Simulation summary

HSE06 run on alpha-GaN, Ge–O complex (Ge_Ga–O_N), energetically preferred configuration in each charge state (remark: the pair may not be bound; not checked against measurements) finished: ΔEf (q = +2, EF = E_VBM) at a hydrostatic volume change ΔV/V0 = -1.5% = 21 meV, ΔEf (q = +2, EF = E_VBM) at a hydrostatic volume change ΔV/V0 = +1.5% = -22 meV, formation enthalpy change of the defect in charge state +2 with -2% equibiaxial strain in the (001) plane, Fermi energy at the valence-band edge = 178 meV, formation enthalpy change of the defect in charge state +2 with +2% equibiaxial strain in the (001) plane, Fermi energy at the valence-band edge = 93 meV, strain-induced shift in formation energy for the lowest-energy defect orientation, uniaxial stress along [100], -1% strain, q = +2, EF = E_VBM = 104 meV, strain-induced shift in formation energy for the lowest-energy defect orientation, uniaxial stress along [100], +1% strain, q = +2, EF = E_VBM = 42 meV
rev-vdW-DF2 run on the reaction CH2CCCHCHCHCC* → CH2CCCHCHCH* + C2* on Al/Ir-terminated IrAl(110) (remark: this method missed its lab check) finished: activation barrier relative to the adsorbed reactant = 1.21 eV
r²SCAN run on a-In–Ga–Zn–O with cation ratio In:Ga:Zn = 1:2:1, Ga atom (bonded to 5 O; 3.88 Å from the defect) at interstitial H (charge +1; as a hydroxyl; nearest metals Zn at 2.3 Å, Ga at 2.5 Å, In at 2.7 Å, Zn at 2.8 Å and Ga at 3.0 Å) (remark: not checked against measurements; a learned potential made the glass; includes a lasting rearrangement of the glass; without the cell's charged background, about 0.2 eV higher per unit of positive charge; with the core hole its sign may differ) finished: initial-state contribution to the Ga 1s binding energy shift from the average over Ga atoms in the defect-free film = 0.00 eV, Ga 1s binding energy shift in the initial-state approximation, relative to the same atom without the defect = 0.11 eV
r²SCAN+rVV10 run on clean Ru(0001) surface, Si atom (in C6H14NSi; bonded to N, and to 3 Ru of the surface) of reacted SiH3(NiPr2) (split into C6H14NSi (on Ru) and 3 × H (on Ru)), adsorbate coverage of 0.99 per nm² (remark: other products may be lower) finished: bond distance R(Si–N) = 1.69 Å, closest Si–Ru contact distance to the surface = 2.31 Å, longest Si–Ru bond length to the surface = 2.38 Å, height z (z = 0 at the top heavy atom of the adsorbate-free surface) = 1.8 Å
LDA run on Al-doped polar orthorhombic HfO2 (Pca2₁) with Al on 18.8% of cation sites and charge-compensating vacancies on 4.69% of O sites, cell and ions relaxed to zero stress, single Hf26Al6O61 SQS cell, single-domain state, 1 along the long axis, 3 along P measured from the fluorite phase (remark: not checked against measurements; the polar phase is strongly distorted) finished: C44 = 60 GPa, C55 = 22 GPa, C66 = 90 GPa
r²SCAN+rVV10 run on single W atom on unsupported pristine monolayer hexagonal BN at 2% equibiaxial tensile strain (remark: not checked against measurements; the top is a crossing of two electronic states; assumes that the spin changes freely) finished: trans-sheet penetration energy barrier measured from the as-landed position = 4.11 eV
r²SCAN+rVV10//rev-vdW-DF2 run on Nb2Cl10(cr), molecular crystal, space group P21/c, Z = 2 in the primitive cell (remark: the same calculation in rev-vdW-DF2 missed its lab check on differences between like compounds; melting and decomposition are ignored) finished: base-10 logarithm of the vapor pressure in Pa at 0 °C = -1.2, base-10 logarithm of the vapor pressure in Pa at 25 °C = 0.1, base-10 logarithm of the vapor pressure in Pa at 50 °C = 1.3, base-10 logarithm of the vapor pressure in Pa at 100 °C = 3.0, temperature giving 1 Torr saturation vapor pressure over the solid = 345 K
transition-state theory on rev-vdW-DF2//r²SCAN+rVV10 run on clean Cu(111) surface, reaction MoCl5 → MoCl4* + Cl* at a full inhibitor layer of acetic acid (bound by AcOH → C2H3O2* + ½ H2; 6.7 per nm²), less one molecule per cell,, 1.48 nm² supercell, gas pressure 10 Pa (remark: not checked against measurements; from a constrained structure, not a true saddle; the adsorbed precursor is ionized, so this holds only at about one per cell; the inhibitors move aside, over an unknown barrier; the product can fall back, so it assumes a further step that takes 1 s; the top may be a constrained point on the way into the layer; with estimated vibrations) finished: log10 of the net rate per site in s⁻¹ at 250 °C, ignoring competing reactions = 2.0, log10 of the net rate per site in s⁻¹ at 400 °C, ignoring competing reactions = -1.5, log10 of the net rate per site in s⁻¹ at 550 °C, ignoring competing reactions = -3.6
PBEsol run on Cu replacing Al at the coincidence heterointerface of Al3Sc(111) and the Ta-terminated (0001) face of WC-prototype TaN, Γ = 1/0.87 atoms/nm², 1:4 interface supercell, twisted by 0°, TaN lattice strained -1.6% and -1.6% (remark: not checked against measurements; an idealized interface, with no sites tried inside the TaN) finished: impurity segregation energy at the most favourable site with respect to a substitutional lattice site in bulk Al3Sc (negative = exothermic) = 0.29 eV
RPBE run on Σ41 (443)[1-10] symmetric tilt grain boundary in bcc W (remark: the same calculation in r2SCAN missed its lab check) finished: γGB = 2.464 J m-2
r²SCAN run on amorphous indium gallium oxide with an atomic In:Ga ratio of 2:1, O atom (neighbours Ga at 1.87 Å (which has 4 O), In at 2.10 Å (3 O), In at 2.22 Å (6 O), In at 2.56 Å (6 O); 4.02 Å from the defect) at an O vacancy holding one H (charge 0; as H on metal; the missing O was bonded to 2 In and 2 Ga; nearest metals Ga at 1.9 Å, Ga at 2.1 Å, In at 2.2 Å, In at 2.6 Å and Ga at 3.4 Å) (remark: not checked against measurements; a learned potential made the glass; it may ionize in a larger cell; this form is never the stable one in HSE06) finished: ¹⁷O a_iso = -44.3 MHz, principal ¹⁷O HFCC (smallest in magnitude) = -35.7 MHz, intermediate-magnitude ¹⁷O A-tensor principal component = -35.8 MHz, oxygen-17 principal hyperfine parameter A of largest magnitude = -61.5 MHz
PBEsol at r²SCAN's lattice run on sapphire (Al2O3), H–H complex (H_i–H_i), charge +2, C1 symmetry, local vibrational mode: the 3rd highest of 6, a bend or wag of H across its bond to O finished: harmonic frequency = 1261 cm-1
r²SCAN run on Nb-doped SnO2 (P42/mnm, 6.25% of Sn sites substituted, 1.7×10²¹ cm⁻³), periodic neutral impurities, r2SCAN lattice of the undoped host, spin-orbit coupling neglected (remark: the same calculation in HSE06 missed its lab check; dopant states pin the Fermi level, so the carrier count is an estimate) finished: Fermi level relative to the valence band maximum = 2.632 eV, upward shift of the absorption onset energy = 0.934 eV
ωB97M-V/SMD//B3LYP-D4 run on third transition state in the aqueous cleavage of the Si-N bond of Si(OH)2-NH in the ring Si(OH)2NH(SiH2NH)2 (a cluster model of silicon nitride) by F⁻, 3 further explicit waters, etchant at 1 mol/L, associative path; at this point: Si-N breaks and H transfer finished: Si(central)–N(leaving) Wiberg index = 0.21, IAO-derived charge of the silicon center = 1.88 e, charge of the departing N atom in the intrinsic atomic orbital basis = -0.99 e
r²SCAN run on interstitial hydrogen near the interface between amorphous HfO2 and the underlying amorphous Al2O3, 1.9 Å from interface 2 in a-Al2O3, bonded to 1 O for q = +1 and to 2 Hf for q = -1, EF at the VBM of a-HfO2, relative to H2 molecules (remark: one site in one model; its depth differs with its charge; not checked against measurements) finished: E_f (q = -1) = 3.35 eV
ωB97M-V//ωB97X-D3(BJ) run on electron attachment to an isolated Sn(OAc)2 molecule with dissociation into neutral Sn(OAc) and the OAc⁻ anion (remark: not checked against measurements) finished: thermochemical reaction threshold ΔE(0 K) = 1.03 eV
r²SCAN+rVV10//rev-vdW-DF2 run on gaseous In2I6 in the saturated vapor over solid In2I6, hypothetical molecular crystal, P21/c, primitive cell containing 2 f.u., structure prototype: the Ga analog (remark: the same calculation in rev-vdW-DF2 missed its lab check on differences between like compounds; melting and decomposition are ignored; the real compound may be bridged, and far less volatile) finished: gas-phase mole fraction at the 1 Torr saturation temperature = 0.92
r²SCAN-D4//ωB97X-D3(BJ) run on ionizing collision of an electron with a free SbOCl2 molecule producing SbCl2 + O⁺ + 2e (remark: not checked against measurements) finished: thermochemical reaction threshold ΔE(0 K) = 16.82 eV
LAK on r²SCAN geometries run on low-density amorphous InGaZnO4 (4.75 g/cm³), O atom (neighbours Zn at 1.86 Å (which has 4 O), In at 2.11 Å (5 O), In at 2.17 Å (3 O); 2.92 Å from the defect) at an O vacancy holding one H (charge -1; as H on metal; the missing O was bonded to 2 In, 1 Ga and 1 Zn; nearest metals Zn at 2.1 Å, Ga at 2.2 Å, In at 2.6 Å, Ga at 3.2 Å and In at 3.2 Å) (remark: such values missed their lab check; a learned potential made the glass; it may ionize in a larger cell; metals trap two of the electrons, and in HSE06 such forms are almost never as stable as charge +1; includes a lasting rearrangement of the glass) finished: NQCC C_Q for ¹⁷O = 4.07 MHz, EFG asymmetry parameter η = 0.02
HSE06 on r²SCAN geometries run on 3C-SiC crystal (F-43m) with 3.0×10²¹ nitrogen atoms per cubic centimeter incorporated on 6.25% of its silicon sites, without spin-orbit coupling, r2SCAN cell size and shape kept as before doping, periodically spaced neutral dopants, local point group 3m (remark: not checked against measurements; the valence band edge is ill-defined) finished: theoretical mean energy of the majority-spin N p level in the gap (above the valence band edge) = 1.00 eV, theoretical bottom of the majority-spin N p level in the gap (above the valence band edge) = 0.63 eV, theoretical top of the majority-spin N p level in the gap (above the valence band edge) = 1.18 eV, degree of filling of the majority-spin nitrogen p level in the forbidden gap = 100 %, share on N of the majority-spin N p level in the gap = 35 %
PBE0-D3(BJ)//ωB97X-D3(BJ) run on gaseous SiS, name: silicon monosulfide finished: first vertical ionization energy = 10.39 eV, adiabatic ionisation energy = 10.28 eV
RPBE//rev-vdW-DF2 run on reaction 4/3 Al(C2H5)3(g) + NiCp(NO)(g) → NiAl(s) + 1/3 AlCp(g) + 2/3 CpH(g) + 4 C2H4(g) + 5/3 H2(g) + NO(g) (remark: this method missed its lab check, putting depositions too far uphill) finished: electronic reaction energy ΔEr = 3.06 eV, Gibbs free energy of reaction at 200 °C and 1 bar partial pressure of each gas = -0.90 eV, Gibbs free energy of reaction at 300 °C and 1 bar partial pressure of each gas = -1.61 eV, Gibbs free energy of reaction at 400 °C and 1 bar partial pressure of each gas = -2.30 eV
rev-vdW-DF2 run on surface-bound HCl on silicon-terminated TaSi2(10-12) finished: r(Cl–H) within the adsorbate = 1.31 Å
PBEsol run on Li2AuGe (space group F-43m), geometry optimized at the r²SCAN level finished: average carrier speed at the Fermi level = 10.1 ×10⁵ m/s